DFT results

Hf$_4$SSe$_3$Te$_4$ [Pm, monoclinic], neutral S$_\text{Te}$ (site 4 of 4), cell size N$_{atoms}$ = 24 by rVV10 -> N(E) within ~0.4 eV of E$_F$ 0.190 states/eV per atom
rhodium zinc antimonide Rh$_4$Zn$_3$Sb [I4/mmm, tetragonal], neutral V$_\text{Zn}$ (next to 8 Rh, 1 Sb and 5 Zn), cell size N$_{atoms}$ = 32 by r2SCAN+SOC -> N(E) within ~0.4 eV of E$_F$ 0.292 states/eV per atom
intermetallic MgLaY [I4mm, tetragonal], (100) surface plane, 5.6 Å thick film by HSEsol -> calculated energy band gap 0.00 eV
Hf2TiSe4Te2 [C2/m] by HSE06+D3(BJ) -> N(E) within ~0.2 eV of E$_F$ 0.124 states/eV per atom
intermetallic Pu$_2$TaRh$_9$ [P$\bar{3}$m1, trigonal] by HSE06 (remark: doubtful: it includes the strain energy of another functional's geometry) -> ΔE$_{mix}$ vs. Pm$\bar{3}$m PuRh$_3$ and Pm$\bar{3}$m TaRh$_3$ 18.48 meV/atom
intermetallic SrPdZnGa$_2$ [I$\bar{4}$m2, tetragonal], (100) surface plane, 4.4 Å thick film by HSE06 -> workfunction 3.29 eV
rhodium sesquioxide [Pbcn, orthorhombic], (010) surface plane, 5.2 Å thick film by r2SCAN+SOC -> workfunction 5.50 eV
RuFe2Ga [F-43m], neutral Ru-on-Fe antisite (next to 4 Fe and 4 Ru), 32-atom cell by WC -> N(E) within ~0.4 eV of E$_F$ 1.075 states/eV per atom, spin polarisation of the electronic states near the Fermi level 0.20 %, total spin magnetic moment of the cell 38.32 μB, largest on-site spin moment 2.609 μB